| formula | symmetry | system | method | remark | surface formation energy [J m⁻²] |
|---|---|---|---|---|---|
| HfTiCu | P4/nmm | (110) surface, 10.8 Å film | MS0 | doubtful: it includes the strain energy of another functional's geometry | 2.09 |
| monoclinic RhPt8Al2 | C2/m | (001) surface, 5.9 Å film | WC | doubtful: it includes the strain energy of another functional's geometry | 2.14 |
| monoclinic Co5NiAl6 | P2/m | (100) surface, 18.0 Å film | r²SCAN | - | 2.24 |
| Ba2Ca2SbBiS | I4mm | (100) surface, 7.8 Å film | GGA-PBEsol | - | 0.70 |
| Cu2FeSnS4 | I-42m | (100) surface, 5.4 Å film | r²SCAN | not the ground state | 0.76 |
| 2H-YCuO2 | P63/mmc | (11-20) surface, 7.0 Å film | SevenNet-0 (machine-learned potential) | - | 0.87 |
| orthorhombic TaRhP | Pnma | (001) surface, 14.3 Å film | r²SCAN | - | 2.21 |
| monoclinic LaCoC | P21/c | (010) surface, 9.4 Å film | r²SCAN | - | 1.31 |
| orthorhombic B2NP | Pmc21 | (110) surface, 12.5 Å film | SCAN | doubtful: it includes the strain energy of another functional's geometry | 0.47 |
| cubic Mn2As | F-43m | (110) surface, 5.8 Å film | PBEsol+SOC | doubtful: the run may have ended in a false, metastable or unconverged electronic or spin state | 2.28 |
| orthorhombic Hg2SeTe | Pmn21 | (110) surface, 8.0 Å film | GGA-PBEsol | - | 0.29 |
| cubic RhPdZnGa | F-43m | (110) surface, 8.5 Å film | r²SCAN | - | 1.39 |
| monoclinic PtPdTeSe3 | Pc | (010) surface, 18.0 Å film | r²SCAN | doubtful: it includes the strain energy of another functional's geometry | 0.72 |
| tetragonal VPd7 | I4/mmm | (100) surface, 3.9 Å film | SevenNet-l3i5 (machine-learned potential) | - | 1.31 |
| cubic RhCoZnSn | F-43m | (110) surface, 4.3 Å film | r²SCAN | doubtful: it includes the strain energy of another functional's geometry | 1.19 |
| TaIrNiZn | I-4m2 | (100) surface, 5.8 Å film | HSE | doubtful: it includes the strain energy of another functional's geometry | 2.63 |